Simulation summary

Task: estimate the r²SCAN result for Al1 Ni2 Si1 (space group P4/mmm).
Answer: crystallographic density D_x 6.35 g/cm3, energy above the lowest-energy combination of other phases 49 meV per atom, E_coh 4.93 eV per atom and N(E_F) 0.23 per eV per atom

Task: estimate the r²SCAN result for Ca1 N1 O2 Ta1 (space group Pmc21).
Answer: crystallographic density D_x 7.23 g/cm3, energy above the lowest-energy combination of other phases 1 meV per atom and E_coh 6.77 eV per atom

Task: estimate the r²SCAN+rVV10 result for cubic Na3SbS4.
Answer: crystallographic density D_x 2.94 g/cm3, energy above the lowest-energy combination of other phases -15 meV per atom and E_coh 3.25 eV per atom

Task: estimate the r²SCAN result for Hg2 Mo1 O4 (space group C2/c).
Answer: crystallographic density D_x 6.65 g/cm3, energy above the lowest-energy combination of other phases 21 meV per atom and E_coh 3.92 eV per atom

Q: What does r²SCAN give for Ba1 Mg5 (space group P6/mmm)?
A: The crystallographic density D_x is 2.45 g/cm3, the energy above the lowest-energy combination of other phases is 8 meV per atom, the E_coh is 1.84 eV per atom and the N(E_F) is 0.56 per eV per atom.

Task: estimate the r²SCAN result for TiAu4 (space group I4/m).
Answer: crystallographic density D_x 16.32 g/cm3, energy above the lowest-energy combination of other phases -14 meV per atom, E_coh 3.95 eV per atom and N(E_F) 0.36 per eV per atom

Q: What does r²SCAN+rVV10 give for Na2 O4 W1 (space group Pbcn)?
A: The crystallographic density D_x is 5.52 g/cm3 and the E_coh is 5.46 eV per atom.

Task: estimate the r²SCAN result for Ho2 In1 Li1 (space group Fm-3m).
Answer: crystallographic density D_x 7.42 g/cm3, energy above the lowest-energy combination of other phases 8 meV per atom and N(E_F) 0.62 per eV per atom

Q: What does r²SCAN give for LiZnGa (space group Cmcm)?
A: The crystallographic density D_x is 5.28 g/cm3, the E_coh is 2.13 eV per atom and the N(E_F) is 0.25 per eV per atom.

Task: estimate the r²SCAN result for Ca2 O8 Ti3 (space group C2/m).
Answer: crystallographic density D_x 3.65 g/cm3, energy above the lowest-energy combination of other phases 9 meV per atom and E_coh 6.56 eV per atom

Task: estimate the r²SCAN result for Au1 Sb1 Th1 (space group P4/nmm).
Answer: crystallographic density D_x 11.09 g/cm3, E_coh 4.78 eV per atom and N(E_F) 0.19 per eV per atom

Task: estimate the r²SCAN result for Ge1 Pb2 S4 Sn1 (space group Cm).
Answer: crystallographic density D_x 6.02 g/cm3, energy above the lowest-energy combination of other phases 30 meV per atom and E_coh 3.59 eV per atom